Calculated properties

Task: estimate the MACE-MPA-0 (machine-learned potential) result for B2Al3As3Sb2 (R3m).
Answer: lowest optical phonon frequency at Γ (imaginary shown as negative) 44.45 cm⁻¹

Q: What does rigid-ion Morse (force field) give for Ba2SrTi3O9 (Amm2) (remark: doubtful)?
A: The lowest optical phonon frequency at Γ (imaginary shown as negative) is 91.30 cm⁻¹.